Task: estimate the PET-MAD-S 1.6 (machine-learned potential) result for trigonal In2CuAu3Sn3 (space group P3m1, #156).
Answer: C11 95.90 GPa, C12 65.01 GPa, C13 58.16 GPa, C33 92.19 GPa and C44 -11.91 GPa

Q: What does DFT-PBEsol give for AgBiSTe (space group P4/nmm) (remark: doubtful: the cell is unstable against strain in DFT)?
A: The C11 is 80.24 GPa, the C12 is 57.78 GPa, the C13 is 37.72 GPa, the C33 is 50.27 GPa and the C44 is -47.85 GPa.

Task: estimate the SevenNet-l3i5 (machine-learned potential) result for tetragonal Ru2NiCu (space group P4/mmm, #123).
Answer: C11 380.8 GPa, C12 181.0 GPa, C13 194.5 GPa, C33 342.0 GPa and C44 70.58 GPa

Task: estimate the DFT (r2SCAN) result for tetragonal YNbO4 (space group I41/a) (remark: doubtful: the cell is unstable against strain in DFT).
Answer: C11 261.9 GPa, C12 129.7 GPa, C13 70.93 GPa, C33 219.1 GPa and C44 37.47 GPa

Task: estimate the MACE-MPA-0 (machine-learned potential) result for Nb2ZrCr (space group Cmmm).
Answer: C11 257.8 GPa, C12 108.8 GPa, C13 137.2 GPa, C33 218.6 GPa and C44 -6.58 GPa

Task: estimate the DFT-PBEsol result for tetragonal HfZrSn2S8 (space group I-4m2, #119) (remark: doubtful: the cell is unstable against strain in DFT).
Answer: C11 138.4 GPa, C12 34.22 GPa, C13 53.82 GPa, C33 220.9 GPa and C44 25.43 GPa

Task: estimate the EAM (force field) result for tetragonal TaNi (space group P4/nmm, #129).
Answer: C11 121.4 GPa, C12 131.7 GPa, C13 122.9 GPa, C33 176.4 GPa and C44 66.25 GPa

Task: estimate the MACE-MPA-0 (machine-learned potential) result for Rb2PdH2 (space group I4/mmm).
Answer: C11 25.31 GPa, C12 14.96 GPa, C13 7.70 GPa, C33 39.35 GPa and C44 -2.05 GPa

Task: estimate the PET-OMat-S (machine-learned potential) result for tetragonal ScZrTe (space group P4/nmm, #129).
Answer: C11 90.17 GPa, C12 97.77 GPa, C13 57.19 GPa, C33 141.6 GPa and C44 33.86 GPa

Q: What does r2SCAN+D3(BJ) give for trigonal zirconium tungstate (space group P-3m1, #164) (remark: doubtful: the cell is unstable against strain in DFT)?
A: The C11 is 94.96 GPa, the C12 is 93.39 GPa, the C13 is 25.38 GPa, the C33 is 15.54 GPa and the C44 is -7.18 GPa.

Q: What does MACE-MPA-0 (machine-learned potential) give for HfNbCN (space group P4mm)?
A: The C11 is 523.4 GPa, the C12 is 243.4 GPa, the C13 is 145.7 GPa, the C33 is 537.0 GPa and the C44 is -56.62 GPa.

Q: What does PET-OMat-S (machine-learned potential) give for rhombohedral Ti2TaNbC3 (space group R3m, #160) (remark: doubtful: the cell is unstable against strain in DFT)?
A: The C11 is 391.6 GPa, the C12 is 132.8 GPa, the C13 is 127.6 GPa, the C33 is 330.1 GPa and the C44 is -11.23 GPa.

Q: What does DFT-PBEsol give for tetragonal BaIn4Ge2 (space group P4_2/mnm, #136) (remark: doubtful: the cell is unstable against strain in DFT)?
A: The C11 is 35.75 GPa, the C12 is 46.18 GPa, the C13 is 56.13 GPa, the C33 is 20.72 GPa and the C44 is 19.18 GPa.

Task: estimate the DFT-PBEsol result for tetragonal Zr2NbRh (space group P4/mmm, #123) (remark: doubtful: the cell is unstable against strain in DFT).
Answer: C11 171.2 GPa, C12 188.3 GPa, C13 113.3 GPa, C33 201.8 GPa and C44 60.67 GPa

Q: What does DFT-PBEsol give for NbVAl2 (space group P4/mmm) (remark: doubtful: the cell is unstable against strain in DFT)?
A: The C11 is 167.9 GPa, the C12 is 188.9 GPa, the C13 is 108.0 GPa, the C33 is 241.3 GPa and the C44 is 120.4 GPa.

Task: estimate the MACE-MPA-0 (machine-learned potential) result for cubic HfPtNiZn (space group F-43m, #216).
Answer: C11 143.6 GPa, C12 175.9 GPa and C44 48.75 GPa

Task: estimate the PET-OMat-S (machine-learned potential) result for Ti5Ta (space group P-62m) (remark: doubtful: the cell is unstable against strain in DFT).
Answer: C11 116.4 GPa, C12 148.7 GPa, C13 96.07 GPa, C33 194.0 GPa and C44 21.92 GPa

Task: estimate the PET-MAD-S 1.6 (machine-learned potential) result for tetragonal GeGa2Te4 (space group I-4, #82) (remark: doubtful: the cell is unstable against strain in DFT).
Answer: C11 36.19 GPa, C12 18.03 GPa, C13 22.09 GPa, C33 31.11 GPa and C44 5.41 GPa

Task: estimate the DFT-PBEsol result for tetragonal AgBSe2 (space group I-42d, #122) (remark: doubtful: the cell is unstable against strain in DFT).
Answer: C11 125.7 GPa, C12 75.12 GPa, C13 71.70 GPa, C33 90.26 GPa and C44 -21.23 GPa

Task: estimate the DFT-PBEsol result for BaVF6 (space group R-3) (remark: doubtful: the cell is unstable against strain in DFT).
Answer: C11 70.28 GPa, C12 51.83 GPa, C13 28.28 GPa, C33 111.4 GPa and C44 -2.86 GPa

Task: estimate the PET-OMat-S (machine-learned potential) result for rhombohedral TlIn2WO3F3 (space group R3, #146).
Answer: C11 34.72 GPa, C12 32.10 GPa, C13 20.92 GPa, C33 22.67 GPa, C44 6.67 GPa and highest zone-center phonon frequency of the computed cell 826.1 cm^-1

Q: What does SevenNet-l3i5 (machine-learned potential) give for tetragonal MnCo5Zn2 (space group I4/mmm, #139)?
A: The C11 is 202.4 GPa, the C12 is -18.31 GPa, the C13 is 92.30 GPa, the C33 is 136.8 GPa and the C44 is 116.2 GPa.

Task: estimate the MACE-MPA-0 (machine-learned potential) result for cubic Fe7Co (space group Fm-3m, #225).
Answer: C11 68.95 GPa, C12 102.7 GPa, C44 90.46 GPa, highest zone-center phonon frequency of the computed cell 199.7 cm^-1 and mixing energy relative to Fe and Co in the Fm-3m structure 6.785 meV per atom

Task: estimate the EAM (force field) result for tetragonal TaCo4Al3 (space group I4/mmm, #139).
Answer: C11 150.3 GPa, C12 20.92 GPa, C13 99.72 GPa, C33 151.0 GPa and C44 49.28 GPa

Task: estimate the SevenNet-l3i5 (machine-learned potential) result for tetragonal MnAuAg (space group I4mm, #107).
Answer: C11 86.88 GPa, C12 97.05 GPa, C13 99.83 GPa, C33 160.4 GPa and C44 38.03 GPa

Task: estimate the PET-OMat-S (machine-learned potential) result for trigonal Ba2TiMnSe6 (space group P-3m1, #164).
Answer: C11 65.14 GPa, C12 31.05 GPa, C13 17.44 GPa, C33 64.13 GPa and C44 -1.51 GPa

Task: estimate the MACE-MPA-0 (machine-learned potential) result for tetragonal BaIn6Ga2 (space group P4/mmm, #123) (remark: doubtful: it relaxed to a cell whose proportions differ from the given one's by over 8%).
Answer: C11 41.72 GPa, C12 26.70 GPa, C13 26.71 GPa, C33 40.55 GPa and C44 -0.05 GPa

Task: estimate the MACE-MPA-0 (machine-learned potential) result for tetragonal BaMgO2 (space group P4/nmm, #129) (remark: doubtful: the cell is unstable against strain in DFT).
Answer: C11 87.99 GPa, C12 152.5 GPa, C13 37.91 GPa, C33 150.5 GPa and C44 35.25 GPa

Q: What does MACE-MPA-0 (machine-learned potential) give for tetragonal HfZrTiSiO8 (space group I-4, #82)?
A: The C11 is 331.7 GPa, the C12 is 205.7 GPa, the C13 is 122.5 GPa, the C33 is 266.4 GPa, the C44 is 22.49 GPa and the highest zone-center phonon frequency of the computed cell is 790.5 cm^-1.

Task: estimate the DFT-PBEsol result for tetragonal LuSbO4 (space group P4/nbm, #125) (remark: doubtful: the cell is unstable against strain in DFT).
Answer: C11 262.0 GPa, C12 82.91 GPa, C13 113.3 GPa, C33 350.6 GPa and C44 -124.2 GPa

Task: estimate the DFT-PBEsol result for Cs2LaAgI6 (space group P-3m1).
Answer: C11 22.16 GPa, C12 9.08 GPa, C13 6.28 GPa, C33 24.57 GPa and C44 -0.47 GPa

Task: estimate the MACE-MPA-0 (machine-learned potential) result for tetragonal La2Ni2Pd4B (space group I4/mmm, #139).
Answer: C11 124.5 GPa, C12 125.6 GPa, C13 80.44 GPa, C33 139.0 GPa, C44 25.10 GPa and highest zone-center phonon frequency of the computed cell 541.8 cm^-1